When Hg5Se2Te3 in Cm is calculated with PW91 (remark: doubtful: it includes the strain energy of another functional's geometry), the ΔHf is -0.21 eV/atom.

When GeSiN2O in Cc is calculated with SevenNet-l3i5 (machine-learned potential), the ΔHf is -1.11 eV/atom.

When In2GaAl3N6 in P31m is calculated with MACE-MPA-0+D3(BJ) (machine-learned potential), the ΔHf is -0.83 eV/atom.

We ran AM05 on Hf8C5 (hafnium carbide) in R-3m (remark: doubtful: it includes the strain energy of another functional's geometry) and found that its ΔHf is -0.83 eV/atom.